Calculated properties

- Pb2SnNbO6 (P4/mmm), under an applied pressure of 12 GPa: GGA-PBE DOS within ~0.2 eV of EF 0.496 states/eV per atom